Simulation summary

Crystal	Symmetry	Case	Theory	Remark	Result
bismuth indium telluride Bi3InTe6	No. 36	(0 1 0) slab, film 7.6 angstroms in thickness	HISS	-	conduction band minimum below the vacuum level 4.24 eV
Pd5Ni2	I4/mmm	Al substituting for Ni, 1 in 10	DFT (PBEsol)	-	ΔE_sub -2.23 eV
zirconium nickel silicide ZrNi2Si2	No. 139	-	vdW-DF	-	DOS near E_F (about ±0.4 eV) 0.613 states/eV per atom
In4HgSeTe2	No. 10	neutral point defect V_Se, 32-atom supercell, elemental reference states	vdW-DF-cx	doubtful: it includes the strain energy of another functional's geometry	energy of formation 1.63 eV
Mg3Y4Ru2	P2/m	-	r2SCAN meta-GGA	-	DOS near E_F (about ±0.4 eV) 0.744 states/eV per atom
intermetallic ZrVMn4	No. 216	neutral point defect Vac_V, 24-atom supercell, elemental reference states	r2SCAN+rVV10	doubtful	energy of formation 4.11 eV
Pd8AuIn2	Immm	-	r2SCAN+SOC	-	DOS near E_F (about ±0.4 eV) 0.556 states/eV per atom
Mo3VS5Se3	No. 156	neutral point defect Se_i, supercell of 36 atoms	r2SCAN meta-GGA	-	DOS near E_F (about ±0.4 eV) 0.130 states/eV per atom; degree of spin polarisation around E_F -43.24 %; net μ_spin per cell 2.479 Bohr magnetons; max. atomic spin moment m_s 0.826 Bohr magnetons
TiSe	P-6m2	(11-20) surface, 10.1 Å film	r2SCAN meta-GGA	-	surface energy 1.28 J/m^2
cadmium zinc telluride CdZn3Te4	No. 8	(0 1 0) slab, film 4.4 angstroms in thickness	r2SCAN meta-GGA	-	ionization potential 5.62 eV
MgZrPdCu	F-43m	neutral Mg-on-Pd antisite, 32-atom cell	DFT-LDA	-	DOS near E_F (about ±0.4 eV) 0.641 states/eV per atom
YNi4Ga2Al	R-3m	(11-20) surface, 4.0 Å film	HSE06 hybrid DFT	-	calculated band gap E_g 0.00 eV